| formula | symmetry | method | result | measured |
|---|---|---|---|---|
| rhombohedral BiLa<sub>6</sub>S<sub>7</sub> | R3 | r2SCAN | theoretical density 5.92 g/cc; decomposition energy (negative if stable) 61 meV/atom; cohesive energy 5.59 eV/atom; N(E<sub>F</sub>) 0.56 per eV per atom | - |
| monoclinic V<sub>2</sub>Ca<sub>3</sub>O<sub>8</sub> | P2<sub>1</sub>/c | PBEsol | theoretical density 2.60 g/cc; decomposition energy (negative if stable) 11 meV/atom | V2Ca3O8 (R3c): density = 3.177 g/cm³ (X-ray density) |
| orthorhombic Mn<sub>8</sub>GeSbTe<sub>4</sub> | Cmmm | r2SCAN | theoretical density 5.22 g/cc; decomposition energy (negative if stable) 66 meV/atom; cohesive energy 3.31 eV/atom; N(E<sub>F</sub>) 0.34 per eV per atom | - |
| cubic ScHO | F-43m | r2SCAN | theoretical density 3.51 g/cc; decomposition energy (negative if stable) 25 meV/atom; cohesive energy 5.45 eV/atom | - |
| rhombohedral GaSiS | R-3m | r2SCAN+D4 | theoretical density 3.37 g/cc; decomposition energy (negative if stable) 25 meV/atom | - |
| orthorhombic Mn<sub>7</sub>Sr<sub>8</sub>O<sub>22</sub> | Cmce | r2SCAN+U | theoretical density 5.13 g/cc; decomposition energy (negative if stable) 22 meV/atom | - |
| trigonal Ga<sub>2</sub>MgGe<sub>2</sub> | P-3m1 | r2SCAN+rVV10 | theoretical density 5.19 g/cc; decomposition energy (negative if stable) 73 meV/atom; cohesive energy 3.23 eV/atom; N(E<sub>F</sub>) 0.24 per eV per atom | - |
| tetragonal Na<sub>7</sub>SBr<sub>2</sub> | P4/mmm | r2SCAN+rVV10 | theoretical density 1.72 g/cc; decomposition energy (negative if stable) 170 meV/atom; cohesive energy 2.33 eV/atom; N(E<sub>F</sub>) 0.20 per eV per atom | - |
| trigonal Be<sub>31</sub>ZnO<sub>32</sub> | P3m1 | r2SCAN | theoretical density 3.18 g/cc; decomposition energy (negative if stable) 14 meV/atom; cohesive energy 6.21 eV/atom | - |
| Y2ScAlN | P4/mmm | r2SCAN | theoretical density 4.34 g/cc; decomposition energy (negative if stable) 21 meV/atom; cohesive energy 5.21 eV/atom; N(E<sub>F</sub>) 0.48 per eV per atom | - |
| orthorhombic Ti<sub>4</sub>BiAgBa<sub>2</sub>O<sub>12</sub> | Amm2 | r2SCAN | theoretical density 6.31 g/cc; cohesive energy 5.96 eV/atom | - |
| monoclinic AgCs<sub>4</sub>PO<sub>4</sub> | P2<sub>1</sub>/c | r2SCAN | theoretical density 4.62 g/cc; decomposition energy (negative if stable) 29 meV/atom; cohesive energy 3.88 eV/atom | - |
| cubic BiCa<sub>4</sub>Sb<sub>3</sub> | Pm-3m | r2SCAN | theoretical density 4.60 g/cc; decomposition energy (negative if stable) 305 meV/atom; cohesive energy 3.04 eV/atom; N(E<sub>F</sub>) 1.41 per eV per atom | - |
| tetragonal MnSi<sub>6</sub>C<sub>5</sub>N<sub>2</sub> | I-4m2 | r2SCAN | theoretical density 3.56 g/cc; cohesive energy 6.12 eV/atom | - |
| orthorhombic AlTlO<sub>3</sub> | Pnma | r2SCAN | theoretical density 8.98 g/cc; decomposition energy (negative if stable) 48 meV/atom; cohesive energy 4.84 eV/atom | - |
| orthorhombic BiNd<sub>2</sub>O<sub>2</sub> | Cmce | r2SCAN+rVV10 | theoretical density 7.89 g/cc; decomposition energy (negative if stable) -92 meV/atom | - |
| rhombohedral HgHf<sub>2</sub>C | R-3m | r2SCAN | theoretical density 13.75 g/cc; decomposition energy (negative if stable) -31 meV/atom; cohesive energy 5.92 eV/atom; N(E<sub>F</sub>) 0.43 per eV per atom | - |
| Cs<sub>4</sub>ZnGa<sub>2</sub>SnTe<sub>8</sub> | P2 | r2SCAN | theoretical density 4.56 g/cc; decomposition energy (negative if stable) 18 meV/atom; cohesive energy 2.80 eV/atom | - |
| monoclinic ordered Ga<sub>1.5</sub>Al<sub>1.5</sub>O<sub>4</sub> | Cm | r2SCAN | theoretical density 4.13 g/cc; decomposition energy (negative if stable) 38 meV/atom; cohesive energy 5.61 eV/atom | - |
| triclinic Nb<sub>3</sub>TiAg<sub>8</sub>Sr<sub>3</sub>O<sub>13</sub> | P-1 | r2SCAN+rVV10 | theoretical density 6.82 g/cc; decomposition energy (negative if stable) 49 meV/atom; cohesive energy 5.59 eV/atom; N(E<sub>F</sub>) 0.09 per eV per atom | - |
| triclinic MoKOCl<sub>2</sub>F<sub>3</sub> | P-1 | rev-vdW-DF2 | theoretical density 2.94 g/cc; decomposition energy (negative if stable) 17 meV/atom | - |
| hexagonal Zr<sub>7</sub>N<sub>6</sub>H<sub>2</sub> | P6<sub>3</sub>/mmc | r2SCAN | theoretical density 7.01 g/cc; decomposition energy (negative if stable) 10 meV/atom; cohesive energy 6.56 eV/atom; N(E<sub>F</sub>) 0.12 per eV per atom | - |
| hexagonal SnTi<sub>2</sub>B | P6<sub>3</sub>/mmc | r2SCAN | theoretical density 5.85 g/cc; decomposition energy (negative if stable) 122 meV/atom; cohesive energy 5.24 eV/atom; N(E<sub>F</sub>) 0.34 per eV per atom | - |
| tetragonal Sn<sub>2</sub>InAuZn<sub>2</sub>Te<sub>8</sub> | P-4 | r2SCAN+rVV10 | theoretical density 6.15 g/cc; decomposition energy (negative if stable) 42 meV/atom; cohesive energy 2.92 eV/atom | - |